Simulation summary

cubic InP (F-43m, No. 216), nickel incorporated on the indium sublattice, defect charge -1, spin magnetic moment 2 μB by PBEsol (remark: its small supercell probably lowers the symmetry; from a small supercell, whose images affect the defect strongly) → Ni-P bond length (4 nearest P atoms) 2.25 Å